Calculations on Pd$_4$V$_3$Ta (space group No. 107) with rMS-RPBEl (remark: doubtful: it includes the strain energy of another functional's geometry) yield an energy of mixing from TaPd and VPd in the P4/nmm structure of 16.31 meV/atom.